First-principles data

1. phenakite (beryllium silicate): DFT-PBEsol net magnetic moment 0.00 μB per atom
2. CaSn(BO3)2 [R-3]: DFT-PBEsol net magnetic moment 0.00 μB per atom
3. CsPd2Cu2As2 [P63/mmc]: DFT-r2SCAN net magnetic moment 0.00 μB per atom
4. YPaO4 [I41/amd, #141]: r²SCAN+rVV10 net magnetic moment 0.00 μB per atom
5. Rb2Pt3Tl5 [P6/mmm, #191]: DFT-r2SCAN net magnetic moment 0.00 μB per atom
6. CrOF [Pmmn, #59]: r²SCAN+U+rVV10 net magnetic moment 0.00 μB per atom
7. NbRh5 [R-3m, #166]: DFT-PBE net magnetic moment 0.00 μB per atom
8. Ti7N8 [Fm-3m, #225]: DFT-r2SCAN net magnetic moment 0.00 μB per atom
9. CuAsO4 [C2/c, #15]: r²SCAN+rVV10 net magnetic moment 0.00 μB per atom
10. NaCl-type tin selenide: r²SCAN+rVV10 net magnetic moment 0.00 μB per atom
11. TiP2 (titanium diphosphide) [I4/mcm, #140]: DFT-PBEsol net magnetic moment 0.00 μB per atom
12. LiMg2In [Fm-3m]: DFT-r2SCAN net magnetic moment 0.00 μB per atom
13. RaPdZn [P-6m2, #187]: DFT-r2SCAN net magnetic moment 0.00 μB per atom
14. ZnBeO2 [Pna21, #33]: r²SCAN+rVV10 net magnetic moment 0.00 μB per atom
15. MgCuGa [Imma]: DFT-r2SCAN net magnetic moment 0.00 μB per atom
16. PrPd2Au3 [Imm2, #44]: DFT-r2SCAN (remark: 4f moments left out) net magnetic moment 0.00 μB per atom
17. Hg3In3As4Se2 [P-4m2, #115]: DFT-PBE net magnetic moment 0.00 μB per atom
18. LaTiRh [P4/nmm, #129]: DFT-r2SCAN net magnetic moment 0.00 μB per atom
19. K2Tl2OBr2 [I4/mmm, #139]: rev-vdW-DF2 net magnetic moment 0.00 μB per atom
20. TlPb2O2Br [P4/nmm, #129]: HSE06+D3 net magnetic moment 0.00 μB per atom
21. Ca2PbF8 [C2/m]: DFT-r2SCAN net magnetic moment 0.00 μB per atom
22. α-gallium oxyhydroxide: DFT-r2SCAN net magnetic moment 0.00 μB per atom
23. Rb2SiS3 [C2/m, #12]: r²SCAN+rVV10 net magnetic moment 0.00 μB per atom
24. rutile nickel dioxide: DFT-r2SCAN net magnetic moment 0.13 μB per atom
25. IrZn2 [Cmcm, #63]: DFT-PBEsol net magnetic moment 0.00 μB per atom
26. KBCl4 (potassium tetrachloroborate) [P21, #4]: r²SCAN+rVV10 net magnetic moment 0.00 μB per atom
27. Ac3SbS3 [R3c, #161]: r²SCAN+rVV10 net magnetic moment 0.00 μB per atom
28. KGe2N3 [Cmc21, #36]: DFT-r2SCAN net magnetic moment 0.00 μB per atom
29. LaHTe [P63/mmc, #194]: r²SCAN+rVV10 net magnetic moment 0.00 μB per atom
30. LiMgInF6 [P312, #149]: DFT-r2SCAN net magnetic moment 0.00 μB per atom
31. LiMgAlO3 [C2/m]: DFT-r2SCAN net magnetic moment 0.00 μB per atom
32. K4BeP2 [R-3m]: r²SCAN+rVV10 net magnetic moment 0.00 μB per atom